A (1 0 0)-oriented surface of Y4AsTe3 (I4/mmm) (12.0 Å film) was studied in GGA-PBEsol, where its surface energy equals 0.46 J/m2. Within LDA, a (1 1 0)-oriented surface of Pt5Co (P4/mmm) (7.7 Å film) (remark: doubtful: it includes the strain energy of another functional's geometry) is found to have a surface energy of 2.75 J/m2. Within GGA-PBEsol, the (11-20) surface of HfZrSbAs (P-3m1) (3.9 Å film) is found to have a surface energy of 1.20 J/m2. The (110) surface of WRh3Al2 (P4/mmm) (12.1 Å film) was studied in GGA-PBEsol, where its surface energy equals 2.50 J/m2.